Calculations on the dissociation of adsorbed SiH3N(CH3)2 into adsorbed SiH2N(CH3)2 and H on the Cl-covered, Si-terminated NiSi2(111) surface (8.7 Cl nm⁻²) (1.15 nm² cell) with RPBE//rev-vdW-DF2 (remark: the surface itself rearranges; the layer rearranges into a higher form than its reference, and a lower one may exist) yield an ETS relative to the gas-phase reactant of 2.50 eV.
With rev-vdW-DF2, we obtain for the reaction Ru(dmpd)2* → Ru(CH3C(CH)CHC(CH2)CH3)(dmpd)* + H* on Ru(0001) precovered with 1.3 dmpd per nm² (1.59 nm² cell, dmpd: 2,4-dimethylpentadienyl) (remark: this method missed its lab check on clean surfaces' barriers; any barrier to entering the layer is left out) an ETS relative to the gas-phase reactant of -0.69 eV.
With r2SCAN+rVV10//rev-vdW-DF2, we obtain for HCOOH* → HCO* + OH* on the Mo(110) surface with 2.3 (Cp) nm⁻² preadsorbed (1.75 nm² cell) (remark: the same calculation in rev-vdW-DF2 missed its lab check on clean surfaces' barriers; any barrier to entering the layer is left out) an ETS relative to the gas-phase reactant of -1.70 eV.
With r2SCAN+rVV10//rev-vdW-DF2, we obtain for the reaction (CH3)2NNH2* → CH3N(CH2)NH2* + H* on Ir(111) precovered with 2.5 Me-amd per nm² (1.61 nm² cell, Me-amd: N,N'-dimethylacetamidinate) (remark: the same calculation in rev-vdW-DF2 missed its lab check on clean surfaces' barriers; any barrier to entering the layer is left out) an ETS relative to the gas-phase reactant of -0.59 eV.
Calculations on SiH2Cl2(ads) → SiHCl2(ads) + H(ads) on Si-terminated TaSi2(10-12), CH3O-precovered at 7.9 nm⁻² (1.53 nm² cell) with r2SCAN+rVV10//rev-vdW-DF2 (remark: the same calculation in rev-vdW-DF2 missed its lab check on clean surfaces' barriers; the layer has a lower arrangement that the search missed; the surface itself rearranges; counts from the reactant's rearranged layer; the top may be too high, as its layer is in a higher form than the reactant's; the search may have missed a lower arrangement of the layer; may include a further rebuilding of the surface; the barrier may be too low, as DFT didn't follow the whole path) yield an ETS relative to the gas-phase reactant of 0.35 eV.
Calculations on the reaction NiCp(NO)* → Ni(Cp)* + NO* on Al/Ni-terminated NiAl(110) precovered with 6.4 CH3 per nm² (0.94 nm² cell) with RPBE//rev-vdW-DF2 (remark: the saddle has no imaginary mode on a rigid slab) yield an ETS relative to the gas-phase reactant of 1.34 eV and a ΔETS relative to the clean surface (gas-phase reference for both) of 1.25 eV.
With rev-vdW-DF2, we obtain for the reaction RhF6* → RhF5* + F* on Si-terminated MnP-type RhSi(011) (axes b < a < c) precovered with 7.6 CH3 per nm² (1.58 nm² cell) (remark: this method missed its lab check on clean surfaces' barriers; the layer rearranges into a higher form than its reference, and a lower one may exist; the search may have missed a lower arrangement of the layer; any barrier to entering the layer is left out) an ETS relative to the gas-phase reactant of -4.50 eV.
Calculations on Cl transfer to the surface (SiHCl3* → SiHCl2* + Cl*) on the Si-terminated (112) slab of tetragonal WSi2 with a preadsorbed Br layer of 6.4 atoms nm⁻² (1.24 nm² cell) with RPBE//rev-vdW-DF2 (remark: the layer has a lower arrangement that the search missed; the barrier may be too high, as the path starts above the reactants' lowest state; the surface itself rearranges; the layer rearranges into a higher form than its reference, and a lower one may exist) yield an ETS relative to the gas-phase reactant of 3.52 eV and a ΔETS relative to the clean surface (gas-phase reference for both) of 2.62 eV.
Calculations on H abstraction from CH3CH(CH3)OH* forming CH3C(CH3)OH* and H* on Rh(111) functionalized with 1.9 acac per nm² (1.57 nm² cell, acac: acetylacetonate) with rev-vdW-DF2 (remark: this method missed its lab check on clean surfaces' barriers; the barrier may be too high, as the path starts above the reactants' lowest state; any barrier to entering the layer is left out) yield an ETS relative to the gas-phase reactant of 0.04 eV.
With RPBE//rev-vdW-DF2, we obtain for H elimination from adsorbed SiH3N(CH3)2 to adsorbed SiH2N(CH3)2 on Si-terminated IrSi(011) (lattice axes b < a < c) carrying 5.1 F/nm² (1.57 nm² cell) (remark: any barrier to entering the layer is left out; only an estimate, as no saddle converged) an ETS relative to the gas-phase reactant of 0.09 eV.
With r2SCAN+rVV10//rev-vdW-DF2, we obtain for H elimination from adsorbed SiH2I2 to adsorbed SiHI2 on Si-terminated PtSi(011) (lattice axes b < a < c) carrying 10.1 F/nm² (1.58 nm² cell) (remark: the same calculation in rev-vdW-DF2 missed its lab check on clean surfaces' barriers; the layer has a lower arrangement that the search missed; the surface itself rearranges; counts from the reactant's rearranged layer; the top may be too high, as its layer is in a higher form than the reactant's; may include a further rebuilding of the surface; any barrier to entering the layer is left out) an ETS relative to the gas-phase reactant of -0.25 eV.
With r2SCAN+rVV10//rev-vdW-DF2, we obtain for the elementary step SiH3N(C(CH3)(NCH(CH3)2))(CH(CH3)2)* → SiH2N(C(CH3)(NCH(CH3)2))(CH(CH3)2)* + H* over Cu(111) (remark: the same calculation in rev-vdW-DF2 missed its lab check) an ETS relative to the gas-phase reactant of -1.50 eV.
With RPBE//rev-vdW-DF2, we obtain for the reaction TiCpCl3* → TiCl3* + (Cp)* on Al-terminated γ-TiAl(110) precovered with 5.8 C2H5 per nm² (1.37 nm² cell) (remark: the surface itself rearranges; the layer rearranges into a higher form than its reference, and a lower one may exist; may include a further rebuilding of the surface; only an estimate, as no saddle converged) an ETS relative to the gas-phase reactant of 5.82 eV.
With r2SCAN+rVV10//rev-vdW-DF2, we obtain for the splitting of surface-bound SiH3CH3 into surface-bound SiH2CH3 and one hydrogen adatom on the Si termination of C54-TiSi2(111) precovered with CH3CH(CH3)O at an areal density of 4.4 nm⁻² (1.36 nm² cell) (remark: the same calculation in rev-vdW-DF2 missed its lab check on clean surfaces' barriers; the layer has a lower arrangement that the search missed; the saddle has no imaginary mode on a rigid slab; the surface itself rearranges; counts from the reactant's rearranged layer; the top may be too high, as its layer is in a higher form than the reactant's; the search may have missed a lower arrangement of the layer; a reactant or product has no intact minimum) an ETS relative to the gas-phase reactant of 0.97 eV.
With r2SCAN+rVV10//rev-vdW-DF2, we obtain for the reaction NbI5* → NbI4* + I* on Si-terminated NbSi2(10-12) precovered with 5.2 I per nm² (1.53 nm² cell) (remark: the same calculation in rev-vdW-DF2 missed its lab check on clean surfaces' barriers; any barrier to entering the layer is left out; only an estimate, as no saddle converged) an ETS relative to the gas-phase reactant of -1.21 eV.
With r2SCAN+rVV10//rev-vdW-DF2, we obtain for the reaction Co(acac)2* → Co(acac)* + acac* on Si-terminated CoSi2(111) precovered with 2.7 acac per nm² (1.49 nm² cell, acac: acetylacetonate) (remark: the same calculation in rev-vdW-DF2 missed its lab check on clean surfaces' barriers; the barrier may be far too high, as the path may not begin at the reactant's lowest pose; the layer rearranges into a higher form than its reference, and a lower one may exist; the search may have missed a lower arrangement of the layer; may be bound too weakly, as this method favours another spin) an ETS relative to the gas-phase reactant of 0.72 eV.
Calculations on the reaction Cu(P(CH3)3)(acac)* → Cu(CH3C(O)CHC(CH2)O)(P(CH3)3)* + H* on Al-terminated θ-CuAl2(001) precovered with 16.4 H per nm² (1.83 nm² cell, acac: acetylacetonate) with optB88-vdW//rev-vdW-DF2 (remark: the same calculation in rev-vdW-DF2 missed its lab check on clean surfaces' barriers; the surface itself rearranges; the layer rearranges into a higher form than its reference, and a lower one may exist; may include a further rebuilding of the surface; a lower path, on which other bonds change too, may exist) yield an ETS relative to the gas-phase reactant of 0.01 eV.
With rev-vdW-DF2, we obtain for the reaction Ru(Me-amd)2(CO)2* → Ru(Me-amd)2(CO)* + CO* on Al-terminated RuAl(100) precovered with 22.3 Ru per nm² (1.61 nm² cell, Me-amd: N,N'-dimethylacetamidinate) (remark: this method missed its lab check on clean surfaces' barriers; the program warned about an electronic state; the search may have missed a lower arrangement of the layer) an ETS relative to the gas-phase reactant of -6.38 eV.
With optB88-vdW//rev-vdW-DF2, we obtain for the formation of Al(CH3)2* and H* from AlH(CH3)2* on the Al/Ir-terminated IrAl(110) slab with F preadsorbed at an areal density of 9.8 nm⁻² (1.02 nm² cell) (remark: the same calculation in rev-vdW-DF2 missed its lab check on clean surfaces' barriers; the layer has a lower arrangement that the search missed; the saddle has no imaginary mode on a rigid slab; the surface itself rearranges; the layer rearranges into a higher form than its reference, and a lower one may exist; the search may have missed a lower arrangement of the layer; may include a further rebuilding of the surface) an ETS relative to the gas-phase reactant of -3.59 eV.
With optB88-vdW//rev-vdW-DF2, we obtain for the reaction Ni(CH2CHCH2)(Cp)* → Ni(cyclo[CCHCHCHCH])(CH2CHCH2)* + H* on Ni/Si-terminated NiSi(111) precovered with 2.6 N(CH3)2 per nm² (1.16 nm² cell) (remark: the same calculation in rev-vdW-DF2 missed its lab check on clean surfaces' barriers; the barrier may be too high, as the path starts above the reactants' lowest state; the layer rearranges into a higher form than its reference, and a lower one may exist; any barrier to entering the layer is left out) an ETS relative to the gas-phase reactant of -0.22 eV.
Calculations on the reaction Sc(Me-amd)3* → Sc(Me-amd)2* + Me-amd* on Al/Sc-terminated Al3Sc(111) precovered with 2.0 Me-amd per nm² (2.03 nm² cell, Me-amd: N,N'-dimethylacetamidinate) with rev-vdW-DF2 (remark: this method missed its lab check on clean surfaces' barriers; the layer rearranges into a higher form than its reference, and a lower one may exist; any barrier to entering the layer is left out) yield an ETS relative to the gas-phase reactant of 0.21 eV.
With r2SCAN+rVV10//rev-vdW-DF2, we obtain for *Al(CH3)2Cl decomposition to *Al(CH3)Cl + *CH3 over the Al-terminated (110) facet of Al3Ti already covered by 6.4 I adatoms per nm² (1.4 nm² cell) (remark: the same calculation in rev-vdW-DF2 missed its lab check on clean surfaces' barriers; the layer has a lower arrangement that the search missed; the barrier may be too high, as the path starts above the reactants' lowest state; the surface itself rearranges; counts from the reactant's rearranged layer; the top may be too high, as its layer is in a higher form than the reactant's; DFT didn't follow the whole path) an ETS relative to the gas-phase reactant of 1.30 eV.
Calculations on the reaction Co(CH2CHCH2)(CO)3* → Co(CH2CHCH)(CO)3* + H* on Co/Si-terminated CoSi(100) precovered with 2.6 N(CH3)2 per nm² (1.56 nm² cell) with r2SCAN+rVV10//rev-vdW-DF2 (remark: the same calculation in rev-vdW-DF2 missed its lab check on clean surfaces' barriers; the slab's lower magnetic state isn't used) yield an ETS relative to the gas-phase reactant of -1.61 eV and a ΔETS relative to the clean surface (gas-phase reference for both) of 0.15 eV.